DFT results

r2SCAN+rVV10 predicts that ThZrTiO6 in Cm (+1.6% uniaxial strain along [100], other dimensions held) (remark: doubtful) has an electron effective mass of 3.89 m₀.
TASK gives KAgO2 in Pmmm (-1% biaxial strain in the (001) plane) an electron effective mass of 1.03 m₀.
r2SCAN+D3(BJ)-ATM gives triclinic C7H3ClN2O2 in P-1 (at 4.5 GPa) an electron effective mass of 4.23 m₀.
LDA gives triclinic C4H5N3Se5 in P-1 (remark: doubtful) an electron effective mass of 1.53 m₀.
PBEsol gives cubic KBaHgBi in F-43m an electron effective mass of 0.17 m₀.
When CdSnP2 (I-42d) is measured, the electron mass is 0.036 m_e (chalcopyrite, 300 K). HSE06 predicts that chalcopyrite CdSnP2 has an electron effective mass of 0.09 m₀.
PBEsol gives Ca4Zn2As2BiSb in Cm (remark: doubtful) an electron effective mass of 0.09 m₀.
PBEsol+D3(BJ) predicts that monoclinic C4Te6 in P21/c has an electron effective mass of 0.62 m₀.